DFT results

CH3O(a) → CH3(a) + O(a) on the Al-terminated (100) face of RuAl was studied in RPBE//rev-vdW-DF2, where its forward barrier E_a,fwd, referenced to the adsorbed reactant equals 1.76 eV.
Within optB88-vdW//rev-vdW-DF2, SiHF3* -> SiF3* + H* on IrSi(011) with Si termination, in the b < a < c setting (remark: the same calculation in rev-vdW-DF2 missed its lab check) is found to have a forward barrier E_a,fwd, referenced to the adsorbed reactant of 0.12 eV and an E_TS − E(gas-phase reactant) of -0.19 eV.
Within r²SCAN+rVV10//rev-vdW-DF2, the reaction cyclo[C(CO)CHCHCHCH]* → cyclo[CCHCHCHCH]* + CO* on Rh(211) (remark: the same calculation in rev-vdW-DF2 missed its lab check; the slab's lower magnetic state isn't used) is found to have a forward barrier E_a,fwd, referenced to the adsorbed reactant of 0.71 eV and an E_TS − E(gas-phase reactant) of -3.58 eV.
Within RPBE//rev-vdW-DF2, the reaction cyclo[CCHCHCHCH]* → cyclo[CCCHCHCH]* + H* on Al-terminated γ-TiAl(110) is found to have a forward barrier E_a,fwd, referenced to the adsorbed reactant of 0.13 eV.
the reaction Sc(Me-amd)* → Sc(CH3NC(CH3)NCH2)* + H* on Sc/Si-terminated ScSi(010) (axes c < a < b) (Me-amd: N,N'-dimethylacetamidinate) was studied in r²SCAN+rVV10//rev-vdW-DF2 (remark: the same calculation in rev-vdW-DF2 missed its lab check; the program warned about an electronic state; the barrier may be too low, as DFT didn't follow the whole path), where its forward barrier E_a,fwd, referenced to the adsorbed reactant equals 1.07 eV.
Within rev-vdW-DF2, the dissociation of adsorbed CH2OH into adsorbed HCHO and H on the Al/Sc-terminated Al3Sc(111) surface (remark: this method missed its lab check) is found to have a forward barrier E_a,fwd, referenced to the adsorbed reactant of 0.57 eV.
the reaction cyclo[CCCHCHCHCH]* → CCHCHCHCHC* on Si-terminated C54-TiSi2(111) was studied in RPBE//rev-vdW-DF2 (remark: the surface itself rearranges; a much lower path may exist), where its forward barrier E_a,fwd, referenced to the adsorbed reactant equals 2.38 eV.
the reaction W((CH3)3CN)2(N(CH3)2)2* → W((CH3)3CN)(N(CH3)2)2* + (CH3)3CN* on Si-terminated tetragonal WSi2(112) was studied in r²SCAN+rVV10//rev-vdW-DF2 (remark: the same calculation in rev-vdW-DF2 missed its lab check), where its forward barrier E_a,fwd, referenced to the adsorbed reactant equals 1.69 eV and its E_TS − E(gas-phase reactant) equals -1.53 eV.
Within r²SCAN+rVV10//rev-vdW-DF2, the reaction chd* → cyclo[CH2CHCHCHCHCH]* + H* on Mo(110) precovered with 10.7 H per nm² (1.12 nm² cell, chd: 1,3-cyclohexadiene) (remark: the same calculation in rev-vdW-DF2 missed its lab check on clean surfaces' barriers) is found to have a forward barrier E_a,fwd, referenced to the adsorbed reactant of 0.22 eV and a coverage-induced shift of the transition-state energy from its clean-surface value, both relative to the gas phase of 0.33 eV.
the reaction CH3NH2* → CH2NH2* + H* on Ni/Si-terminated NiSi(010) (axes b < a < c) was studied in r²SCAN+rVV10//rev-vdW-DF2 (remark: the same calculation in rev-vdW-DF2 missed its lab check), where its forward barrier E_a,fwd, referenced to the adsorbed reactant equals 1.42 eV and its E_TS − E(gas-phase reactant) equals -0.23 eV.
Within optB88-vdW//rev-vdW-DF2, the elementary step Co(CH3N(CH2)CH2CH2N(CH3)CH3)Cl2* → CoCl2* + CH3N(CH2)CH2CH2N(CH3)CH3* over Al–Co-terminated CoAl(110) (remark: the same calculation in rev-vdW-DF2 missed its lab check; the barrier may be too low, as DFT didn't follow the whole path) is found to have a forward barrier E_a,fwd, referenced to the adsorbed reactant of 0.78 eV.
the reaction CHCHCHCHC* → CCHCHCHC* + H* on Ru(10-15) was studied in r²SCAN+rVV10//rev-vdW-DF2 (remark: the same calculation in rev-vdW-DF2 missed its lab check), where its forward barrier E_a,fwd, referenced to the adsorbed reactant equals 0.06 eV.
Within optB88-vdW//rev-vdW-DF2, O–P bond cleavage in adsorbed PO, leaving O* and P*, on Mo3Si(110) with Si termination (remark: the same calculation in rev-vdW-DF2 missed its lab check; the saddle has no imaginary mode on a rigid slab) is found to have a forward barrier E_a,fwd, referenced to the adsorbed reactant of 0.18 eV.
Within r²SCAN+rVV10//rev-vdW-DF2, CH2NH(a) → CH2(a) + NH(a) on the platinum (111) surface (remark: the same calculation in rev-vdW-DF2 missed its lab check) is found to have a forward barrier E_a,fwd, referenced to the adsorbed reactant of 1.84 eV and an E_TS − E(gas-phase reactant) of -0.07 eV.
Within r²SCAN+rVV10//rev-vdW-DF2, the dissociation of SiH2I* into SiH2* and I* on the Si-terminated TiSi(210) surface (lattice parameters b < c < a) (remark: the same calculation in rev-vdW-DF2 missed its lab check; the saddle has no imaginary mode on a rigid slab) is found to have a forward barrier E_a,fwd, referenced to the adsorbed reactant of 0.09 eV.
Within optB88-vdW//rev-vdW-DF2, the fragmentation of the cyclic adsorbate CH(SiCl)CHCHCHCH into Cp and SiCl adspecies on the silicon-terminated (112) facet of tetragonal MoSi2 (remark: the same calculation in rev-vdW-DF2 missed its lab check; the surface itself rearranges) is found to have a forward barrier E_a,fwd, referenced to the adsorbed reactant of 0.86 eV.
the dissociation of adsorbed CH3CH(CH2)CH2 into adsorbed CH3C(CH2)CH2 and H on the Al/Ir-terminated IrAl(110) surface was studied in optB88-vdW//rev-vdW-DF2 (remark: the same calculation in rev-vdW-DF2 missed its lab check), where its forward barrier E_a,fwd, referenced to the adsorbed reactant equals 0.84 eV.
the reaction AlH2(Me-amd)* → AlH(Me-amd)* + H* on Al-terminated θ-CuAl2(001) (Me-amd: N,N'-dimethylacetamidinate) was studied in RPBE//rev-vdW-DF2, where its forward barrier E_a,fwd, referenced to the adsorbed reactant equals 0.67 eV and its E_TS − E(gas-phase reactant) equals 0.02 eV.
the reaction SiClF2* → SiF2* + Cl* on Si-terminated NbSi2(10-12) was studied in r²SCAN+rVV10//rev-vdW-DF2 (remark: the same calculation in rev-vdW-DF2 missed its lab check), where its forward barrier E_a,fwd, referenced to the adsorbed reactant equals 0.17 eV.
Within rev-vdW-DF2, the dissociation of adsorbed SiCl3N(CH3)2 into adsorbed SiCl2N(CH3)2 and Cl on the Co/Si-terminated CoSi(100) surface (remark: this method missed its lab check; an adsorbed state has a lower form, perhaps behind a barrier; DFT didn't follow the whole path) is found to have a forward barrier E_a,fwd, referenced to the adsorbed reactant of 0.23 eV.
Within RPBE//rev-vdW-DF2, the reaction Ta(CO)2* → Ta(CO)* + CO* on Al-terminated Al3Ta(110) is found to have a forward barrier E_a,fwd, referenced to the adsorbed reactant of 1.44 eV.
the reaction Ta((CH3)3CN)(N(CH3)2)3(NH2)* → Ta((CH3)3CN)(N(CH3)2)3(NH)* + H* on N-terminated ε-TaN(10-11) was studied in rev-vdW-DF2 (remark: this method missed its lab check), where its forward barrier E_a,fwd, referenced to the adsorbed reactant equals 0.77 eV.
Within rev-vdW-DF2, the dissociation of SiH3N(CH3)2* into SiH2N(CH3)2* and H* on the Si-terminated HfSi(210) surface (lattice parameters b < c < a) (remark: this method missed its lab check) is found to have a forward barrier E_a,fwd, referenced to the adsorbed reactant of 0.10 eV and an E_TS − E(gas-phase reactant) of -1.69 eV.
the reaction SiN(C(CH3)(NCH3))(CH3)* → Me-amd* + Si* on Ir(111) (Me-amd: N,N'-dimethylacetamidinate) was studied in r²SCAN+rVV10//rev-vdW-DF2 (remark: the same calculation in rev-vdW-DF2 missed its lab check), where its forward barrier E_a,fwd, referenced to the adsorbed reactant equals 0.25 eV.